triclinic Hf2Zr2S4TeSe3 (P1, No. 1); GGA-PBEsol; average nearest-neighbor distance around Te (CN = 2): 2.732 angstrom
monoclinic Ge2BiSb3Te8 (Cm, No. 8); GGA-PBEsol; average nearest-neighbor distance around Te (CN = 2): 2.915 angstrom